First-principles data

r2SCAN with half a core hole gives an O atom (of a hydroxyl; neighbours Ga at 1.87 Å (which has 4 O), In at 2.21 Å (6 O); H at 0.991 Å; 0.99 Å from the defect) at interstitial H (charge +1; as a hydroxyl; nearest metals Ga at 2.4 Å, Ga at 2.5 Å, In at 2.5 Å, In at 2.6 Å and Zn at 3.3 Å) in amorphous form of InGaZnO₄ (broadened by 1 eV, energy scale aligned to the experimental peak of ZnO) (remark: not checked against measurements; a learned potential made the glass) a peak cross-section of the O K-edge absorption (1st of 2 peaks) of 0.88 Mb and a peak cross-section of the O K-edge absorption (2nd of 2 peaks) of 1.39 Mb. hybrid DFT (HSE06) predicts that the Al-vacancy pair (Al(Si)–V(C)) in 4H-carborundum (4H polytype, charge 0, spin 1/2, on the hexagonal site of C and the quasi-cubic site of Si, about Cs symmetry, nucleus: Si with 4 C at 1.88 Å, 3.01 Å from the atom with the most spin) (remark: the isotropic part lacks core polarization) has an isotropic ²⁹Si hyperfine coupling a of -27.3 MHz and an axial ²⁹Si hyperfine coupling b (A∥ = a + 2b) of -2.66 MHz. PBE0-D3(BJ)//ωB97X-D3(BJ) predicts that gaseous SiH2FI (name: fluoroiodosilane) has a vertical ionization energy of 10.01 eV and an adiabatic ionization energy of 9.71 eV. CCSD(T)//ωB97X-D3(BJ) predicts that the gas-phase dissociative ionization e⁻ + TeS → Te⁺ + S + 2 e⁻ (remark: not checked against measurements) has a thermochemical threshold energy at 0 K of 11.99 eV. rev-vdW-DF2//r2SCAN+rVV10 gives the reaction MoF6 → MoF5* + F* at a full inhibitor layer of pyridine (bound by pyridine → C5H4N* + ½ H2; 4.7 per nm²) on clean W(110) surface (in-plane cell area 1.48 nm²) (remark: not checked against measurements; other bonds change too; the inhibitors move aside, over an unknown barrier) a reaction energy (from the separated reactants to the adsorbed products) of -0.61 eV. hybrid DFT (HSE06) predicts that a W interstitial defect (Wᵢ) in sapphire (aluminium oxide) (lowest-energy structure taken separately for each charge) (remark: the same atoms are lower as another defect; a doubtful state; not checked against measurements) has a relaxation volume (charge +4, Fermi level at the valence band top) of 25.4 Å³, a relaxation volume (charge +4, Fermi level at the conduction band bottom) of 58.3 Å³, a slope of the formation energy with tensile biaxial strain in the (001) plane (charge +4, Fermi level at the valence band top) of -223 meV/% and a slope of the formation energy with tensile strain under uniaxial stress along [100] (charge +4, Fermi level at the valence band top) of -78 meV/%. rev-vdW-DF2 predicts that NO* dissociation into N* + O* over Si-terminated IrSi(011) (axis order b < a < c) (remark: not checked against measurements) has a reaction energy (each species adsorbed separately) of -0.89 eV. DFT (r2SCAN) predicts that elemental ruthenium (space group #194) ([10-10] tensile deformation with full transverse and shear relaxation) has a strain energy (at 15% tensile strain) of 320.7 meV/atom, a strain energy (at 17.5% tensile strain) of 400.4 meV/atom and a strain energy (at 20% tensile strain) of 477.6 meV/atom. DFT-PBEsol gives the In–vacancy pair (In(Cu)–V(Cu)) in fcc copper (at the global minimum of its migration energy profile) (remark: this method missed its lab check) a relaxation volume of 4.8 Å³. DFT (r2SCAN) predicts that an In atom (neighbours O at 2.09, 2.13, 2.14, 2.15 and 2.30 Å; nearest metal Ga at 3.18 Å; 4.09 Å from the defect) at an O vacancy (charge +1; the missing O was bonded to 1 In and 2 Ga; nearest metals Ga at 1.7 Å, In at 2.1 Å, Ga at 2.6 Å, Ga at 2.6 Å and Ga at 3.4 Å) in amorphous indium gallium zinc oxide with an atomic ratio of In:Ga:Zn = 2:3:1 (remark: not checked against measurements; a learned potential made the glass; this method's Ga and In couplings were 30 to 70% too small in two measured radicals; the isotropic part lacks core polarization; this form is never the stable one in HSE06) has an isotropic ¹¹⁵In hyperfine coupling of 35.8 MHz, a principal ¹¹⁵In hyperfine value (smallest in size) of 35.4 MHz, a principal ¹¹⁵In hyperfine value (middle in size) of 35.5 MHz and a principal ¹¹⁵In hyperfine value (largest in size) of 36.6 MHz. CCSD(T)//PBE0-D3(BJ) gives the gas-phase reaction SiMe2Cl2 + HF → SiMeFCl2 + CH4 a reaction enthalpy at 298 K of -135.5 kJ/mol. rev-vdW-DF2//r2SCAN+rVV10 gives the reaction LaBr* + F* + SiBr4(g) → LaBr2* + SiFBr3(g) at a top La atom (originally bonded to 9 F) on LaF₃ (0001) (1.33 nm² slab cell) (remark: not checked against measurements) a reaction energy of the ligand's uptake of -0.61 eV. DFT (r2SCAN) gives the Y-vacancy pair (Y(Hf)–V(O)) in ordered Hf₀.₅Zr₀.₅O₂ (space group #7) (polar orthorhombic phase, Hf and Zr in alternate (001) planes, charge +1, on the O site with 2 Hf at 2.04 to 2.13 Å and 1 Zr at 2.17 Å, atom: O with 2 Zr at 2.12 to 2.24 Å, 1 Hf at 2.17 Å and 1 Y at 2.27 Å, 2.3 Å from the defect) a Bader charge of O (ground state) of -1.36 e and a change in the Bader charge of O (from the perfect crystal) of -0.02 e. harmonic transition-state theory on rev-vdW-DF2 gives the reaction H2* → 2 H* on Si/Ti-terminated C54-TiSi2(131) (axes a < b < c) (remark: this method missed its lab check on barriers) a log10 of the forward rate constant in s⁻¹ (200 °C) of 8.0, a log10 of the forward rate constant in s⁻¹ (300 °C) of 8.7, a log10 of the forward rate constant in s⁻¹ (400 °C) of 9.1, a log10 of the backward rate constant in s⁻¹ (300 °C, per site at unit coverages) of 8.7 and a log10 of the reaction probability per collision from the gas (300 °C) of -2.2. CCSD(T)//PBE0-D3(BJ) gives the gas-phase reaction SnMe(NMe2)3 → SnHMe(NMe2)2 + MeN=CH2 (remark: not checked against measurements) an activation enthalpy at 298 K (one step) of 238.1 kJ/mol. r2SCAN-D4/SMD//B3LYP-D4 gives Si–Si bond rupture on H₂O attack in aqueous medium (silicon represented by the cluster SiH₂(OH)–SiH₂F) (3 additional explicit water molecules, pure water, associative mechanism) (remark: this method missed its lab check; the change with temperature is unreliable) a log10 of the Eyring rate per bond in s⁻¹ (80 °C, in pure water) of -3.1 and a log10 of the Eyring rate per bond in s⁻¹ (160 °C, in pure water) of -1.8.